Calculated properties

Task: estimate the ωB97X-D3(BJ) result for gaseous W(OH)⁻ (quintet, anion of: hydroxotungsten).
Answer: W-O distance 1.971 Å

Q: What does binary-encounter-Bethe (BEB) theory on Hartree-Fock orbitals with an ωB97M-V threshold give for gaseous Si(SiMe3)Cl2 (name: dichloro(trimethylsilyl)silicon) (remark: not checked against measurements)?
A: The peak total electron-impact ionization cross section is 21.0 Å² and the electron energy at the peak of the ionization cross section is 68 eV.

Task: estimate the r²SCAN+rVV10 result for free-standing h-BN monolayer with one B vacancy, the 3 atoms bordering it swapped for O, plus one Ta adatom (most stable binding configuration).
Answer: distance from the sheet's mid-plane 1.04 Å, Bader charge of Ta 1.37 e, Hirshfeld moment of Ta 0.70 μB, net spin moment 1 μB, shortest Ta-O distance 1.81 Å and shortest Ta-B distance 2.16 Å

Q: What does DD-r²SCAN give for aluminum substituting for lanthanum in hexagonal lanthanum oxide (spin state with total moment 0 μB for defect charge 0 and 1 μB for defect charge -1) (remark: depends on the cell's size; such values missed their lab check)?
A: The relaxation energy (charge 0, from the geometry of charge -1) is 1.09 eV, the Huang Rhys factor (charge 0, from the geometry of charge -1) is 33, the effective phonon energy (charge 0, along the 0/-1 configuration coordinate) is 28 meV and the effective phonon energy (charge -1, along the 0/-1 configuration coordinate) is 27 meV.

Q: What does CCSD(T)//ωB97X-D3(BJ) give for the gas-phase ion-pair formation e⁻ + BiBr2 → BiBr⁺ + Br⁻ + e⁻ (remark: not checked against measurements)?
A: The thermochemical threshold energy at 0 K is 6.92 eV.

Task: estimate the PBE0-D3(BJ)//ωB97X-D3(BJ) result for the gas-phase ion-pair formation e⁻ + ZnEt(OMe) → ZnEt⁺ + OCH3⁻ + e⁻ (remark: not checked against measurements).
Answer: thermochemical threshold energy at 0 K 9.04 eV

Q: What does PBEsol give for [1-210] symmetric tilt grain boundary with (50-51) boundary plane in hcp Ru (remark: not checked against measurements)?
A: The work of separation is 5.43 J/m².

Task: estimate the HSE06 on r²SCAN geometries result for an O atom (bonded to 2 In, 1 Ga and 1 Zn; 3.45 Å from the defect) at interstitial H (charge +1; as a hydroxyl; nearest metals In at 2.7 Å, In at 2.7 Å, Ga at 2.9 Å, In at 3.6 Å and Ga at 4.0 Å) in a-InGaZnO4 at a low density of 5.53 g/cm³ (remark: such values missed their lab check; a learned potential made the glass).
Answer: quadrupole coupling C_Q of ¹⁷O -3.26 MHz

Task: estimate the HISS result for missing O atom near the interface of amorphous Al2O3 with amorphous SiO2 (2.1 Å deep in a-Al2O3, measured from interface 1) (remark: one site in one model; a metastable level in HSE06; the same calculation in HSE06 missed its lab check).
Answer: transition level above valence band of amorphous Al2O3 (+1/0) 4.20 eV

Q: What does HSE06 on r²SCAN geometries give for an In atom (bonded to 5 O and 1 H; to 6 O without the defect; 2.24 Å from the defect) at interstitial H (charge -1; as H on metal; nearest metals Ga at 1.6 Å, In at 2.2 Å, Zn at 3.2 Å, Zn at 3.3 Å and Zn at 3.3 Å) in amorphous mixed oxide of indium, gallium and zinc in the atomic proportions 3:1:2 (remark: such values missed their lab check, which had only other elements; a learned potential made the glass; usually not the lowest form at this charge)?
A: The quadrupole coupling C_Q of ¹¹⁵In is -249 MHz.

Task: estimate the r2SCAN result for Te-doped monoclinic Hf0.5Zr0.5O2 (P21/c) with 3.12% of cation sites substituted (cell and ions relaxed to zero stress, single Zr16Hf15TeO64 SQS cell) (remark: not checked against measurements).
Answer: shortest edge of the pseudocubic cell 5.145 Å, middle edge of the pseudocubic cell 5.207 Å and longest edge of the pseudocubic cell 5.328 Å

Task: estimate the rev-vdW-DF2 result for an ordered monolayer of the carboxylic acid C13H10O2 (R-COOH → RCOO* + ½ H2, R = biphenyl-4-yl) on bare TiN(100) (4.48 molecules per nm², 2 per cell) (remark: this kind of calculation missed its lab check).
Answer: monolayer thickness (from the uncoated surface's top atom to the molecules', not counting H) 11.2 Å

Task: estimate the LC-ωPBE result for a silicon dangling bond with three oxygen back bonds near the interface between SiO2 and Si(001) (model 3) (3.6 Å into the amorphous SiO2 from interface 2, total charge 0, reaction: Si• + H2 → Si-H + H) (remark: one path at one site in one model; the same calculation in HSE06 missed its lab check).
Answer: energy of the initial state relative to the neutral dangling bond alone and H2 in the gas 0.04 eV, energy of the transition state relative to the neutral dangling bond alone and H2 in the gas 0.56 eV, energy of the final state relative to the neutral dangling bond alone and H2 in the gas 0.29 eV and reaction energy from separated reactants to separated products 0.26 eV

Q: What does RPBE-D3//r²SCAN+rVV10 give for SiH4 on amorphous HfO2 (6.7 F per nm²) (molecular adsorption, coverage 0.84 nm⁻²) (remark: not checked against measurements; one small patch, and a learned potential made the glass; the surface is metastable, as it has a lower form)?
A: The adsorption energy (negative if bound) is -0.44 eV.

Task: estimate the ωB97M-V/C-PCM//B3LYP-D4 result for the wet-etch step in which aqueous NH2OH, reacting through its O, breaks the Si-O bond of Si(OH)2F-OSiH3 (cluster model for SiO2) (3 added explicit waters, c(etchant) = 1 mol/L, along the associative path) (remark: this method missed its lab check; the change with temperature is unreliable).
Answer: log10 of the Eyring rate per bond in s⁻¹ (80 °C, 1 mol/L of etchant) -0.4

Task: estimate the r2SCAN result for an O atom (bonded to 3 In; 3.37 Å from the defect) at an O vacancy (charge 0; the missing O was bonded to 4 In; nearest metals In at 2.0 Å, In at 2.0 Å, In at 2.5 Å, In at 3.0 Å and Zn at 3.4 Å) in amorphous In-Ga-Zn oxide (In:Ga:Zn = 10:1:1) (remark: not checked against measurements; a learned potential made the glass; it may ionize in a larger cell; with the core hole its sign may differ).
Answer: initial-state O 1s binding-energy shift (relative to its element's mean in the defect-free film) -0.31 eV and initial-state O 1s binding-energy shift (relative to the same atom without the defect) 0.03 eV

Task: estimate the HSE06 result for interstitial Ge in monoclinic ZrO2 in P21/c (in the lowest form on its migration path) (remark: a rival form or path lies close; not checked against measurements).
Answer: relaxation volume (charge +4, Fermi level at the valence band top) 13.0 Å³ and relaxation volume (charge +4, Fermi level at the conduction band bottom) 10.7 Å³

Task: estimate the r²SCAN+rVV10 result for (001)-oriented polar orthorhombic Hf0.5Zr0.5O2 (space group Pca2_1) between short-circuited (110)-oriented molybdenum electrodes (8 cation planes thick, ordered alloy, bcc Mo strained to fit the film, abrupt single-domain model, polarization counted from cubic fluorite, with 1/2 O removed for each outermost cation at its top interface, polarized away from the top interface, at the interface that the polarization points away from) (remark: not checked against measurements).
Answer: areal density of contacts from the film's O to the electrode's Mo 11.4 per nm², shortest length of contacts from the film's O to the electrode's Mo 2.09 Å, mean length of contacts from the film's O to the electrode's Mo 2.18 Å, areal density of contacts from the film's Hf to the electrode's Mo 13.9 per nm², shortest length of contacts from the film's Hf to the electrode's Mo 2.78 Å and mean length of contacts from the film's Hf to the electrode's Mo 3.36 Å

Task: estimate the r²SCAN ΔSCF on r²SCAN+rVV10 geometries result for a surface Ge atom (bonded to Si and 3 Ge; 1.2 Å below the surface's top heavy atom; one of 3 alike) of Si0.5Ge0.5(100)-(2×1), with one H on each dimer atom (remark: one random arrangement of the alloy; a 3p hole stands in for the 3d one).
Answer: core-level Ge 3d5/2 binding energy (from the vacuum level, calibrated to one measured line) 33.63 eV, core-level Ge 3d5/2 binding-energy shift (relative to the substrate's own line) 0.00 eV, initial-state part of the Ge 3d5/2 shift (relative to the substrate's own line) -0.04 eV and final-state (screening) part of the Ge 3d5/2 shift (relative to the substrate's own line) 0.04 eV

Task: estimate the RPBE//rev-vdW-DF2 result for dissociation of adsorbed P2 into 2 P adatoms on the Al-terminated Al3Ti(110) surface.
Answer: activation barrier from the adsorbed reactant 0.48 eV

Q: What does RPBE ΔSCF on r²SCAN+rVV10 geometries give for a C atom (bonded to 3 H and C) of gaseous N,N'-dimethylacetamidine (HMe-amd) (isolated molecule)?
A: The core-level C 1s binding energy (from the vacuum level, calibrated to one measured line) is 290.83 eV and the core-level C 1s binding-energy shift (relative to C bonded to 4 H in gaseous CH4) is -0.01 eV.

Task: estimate the rev-vdW-DF2 result for Mo(HCl)(NH2) on Mo/N-terminated β-Mo2N(001) (remark: some starts fell apart, so it may be short-lived).
Answer: shortest bond from adsorbate Mo to surface Mo 2.49 Å, shortest bond from adsorbate N to surface Mo 2.17 Å, Mo-Cl bond length within the adsorbate 2.51 Å, Cl-H bond length within the adsorbate 1.33 Å, Mo-N bond length within the adsorbate 2.14 Å and N-H bond length within the adsorbate 1.03 Å

Q: What does r²SCAN+rVV10 give for the reaction Ru(EtCp)* + H2 → RuH(EtCp)* + H* (with that H on an atom that held the fragment) on a-Al2O3 (7.2 OH/nm²) after the reaction O-H* + Ru(EtCp)2 → O-Ru(EtCp)* + EtCpH (lateral cell area: 1.11 nm²) (remark: not checked against measurements; one patch of a glass that a learned potential made; the slab has a lower form)?
A: The transition-state energy (relative to the separated reactants) is 0.61 eV and the reaction energy (from the separated reactants to the adsorbed products) is 0.09 eV.

Task: estimate the B2GP-PLYP-D3(BJ)//ωB97X-D3(BJ) result for the gas-phase dissociative ionization e⁻ + SiCpF → SiF⁺ + Cp + 2 e⁻ (remark: not checked against measurements).
Answer: thermochemical threshold energy at 0 K 10.64 eV